r²SCAN+rVV10+SOC predicts that the (110) surface of IrPtGe4 (I41/amd) (6.3 Å film) (remark: doubtful: it includes the strain energy of another functional's geometry) has a surface energy σ of 1.28 J/m². PBEsol predicts that U2Co3Si (10-10) (P63/mmc) (8.7 Å film) has a surface energy σ of 2.53 J/m².